Calculated properties

## 2H-AlN, pair made of a Li atom occupying an Al lattice site and a Zn atom occupying an Al lattice site, charge 0, spin 3/2, about Cs symmetry, nucleus: Al with 4 N at 1.87 to 1.89 Å, 1.89 Å from the atom with the most spin, mean of 2 alike, the higher in isotropic coupling's size of 2 such
r2SCAN on HSE06 geometries results
quadrupole coupling eQVzz/h of ²⁷Al: 3.12 MHz
net spin on the atom (in its Voronoi cell): -0.004 electrons

## α-Al2O3, pair made of a Mg atom occupying an Al lattice site and a N atom occupying an O lattice site, charge +1, spin 1/2, about C1 symmetry, nucleus: Al with 6 O at 1.83 to 1.98 Å, 2.84 Å from the atom with the most spin
DD-PBE0 on HSE06 geometries results
quadrupole coupling eQVzz/h of ²⁷Al: 4.98 MHz
net spin on the atom (in its Voronoi cell): 0.008 electrons